Q: What does r²SCAN give for BaLaMnRuO6 (I-4)?
A: The crystal density is 6.927 g/cm^3, the average nearest-neighbor distance is 2.078 Å, the cell length a is 5.529 Å, the cell parameter along the c axis is 8.286 Å and the mean distance between the manganese site and the 6 closest atoms is 2.029 Å.

Task: estimate the PBEsol result for TaCo$_{6}$Ti$_{5}$ (Cmmm, No. 65).
Answer: lowest optical-branch frequency at the BZ center (negative for an imaginary mode) 98.21 cm-1

Task: estimate the TASK result for Pb$_{3}$SnSe$_{3}$Te (Amm2, No. 38) (remark: doubtful).
Answer: m$_{h}$* (harmonic average over directions) 0.102 m0

Q: What does MS-B86bl give for Cd$_{2}$Mg$_{4}$Se$_{3}$Te$_{3}$ (P3m1, No. 156)?
A: The V/N is 31 Å³ per atom.

Task: estimate the LDA result for C$_{8}$H$_{2}$Cl$_{4}$O$_{4}$ (C2/m, No. 12) (at 4.5 GPa) (remark: doubtful).
Answer: electron effective mass m* 2.14 m0

Task: estimate the r²SCAN result for Ag$_{4}$Ir$_{5}$ (I4/mmm, No. 139) (on the lattice of Ag4Cu5).
Answer: N(E) within ~0.2 eV of E$_{F}$ 0.713 states/eV per atom

Task: estimate the DD-r2SCANH result for Rb$_{2}$AgBiF$_{6}$ (Fm$\bar{3}$m, No. 225).
Answer: E$_{onset}$ (α = 10 μm⁻¹) 6.866 eV, reflectivity R(λ = 589 nm) 4.140 %, n at 589 nm 1.511, optical constant k at λ = 589 nm 0.000, n at 193 nm 1.780 and optical constant k at λ = 193 nm 0.000

Task: estimate the HSEsol result for NaCl-type indium arsenide.
Answer: bulk modulus B$_{0}$ 79 GPa
Experiment gives it a bulk modulus of 40.6 GPa (6-coordinate, high-pressure phase).

Task: estimate the HSE06 result for Cs$_{2}$HfBr$_{5}$I (I4mm, No. 107) (+2% biaxial strain in the (110) plane, other dimensions held) (remark: doubtful).
Answer: electron effective mass m* 1.62 m0

Q: What does PET-OMAD-S (machine-learned potential) give for ZrSi3CGe3 (P3m1)?
A: The elastic constant C$_{44}$ is 31.28 GPa, the VRH Poisson's ratio is 0.314, the v$_{L}$ (polycrystal) is 5.829 km s⁻¹, the transverse sound velocity v$_{t}$ of the polycrystalline aggregate is 3.036 km s⁻¹ and the Debye temperature (elastic) is 374.8 K.

Task: estimate the PBEsol+DMFT result for vanadium ditelluride (VTe$_{2}$) (P6$_{3}$mc, No. 186) (+1.5% biaxial strain in the (0001) plane).
Answer: maximum PM-phase persistent d-shell moment 0.999 μ_B, maximum equal-time d-shell moment 2.134 μ_B and quasiparticle mass renormalisation 1.983

Q: What does rVV10 give for CH$_{6}$N$_{3}$O$_{4}$Re (P$\bar{1}$, No. 2) (at 6 GPa)?
A: The E$_{onset}$ (α = 10 μm⁻¹) is 3.901 eV, the reflectivity R(λ = 589 nm) is 14.34 %, the n at 589 nm is 2.219, the optical constant k at λ = 589 nm is 0.000, the n at 193 nm is 2.081 and the optical constant k at λ = 193 nm is 1.079.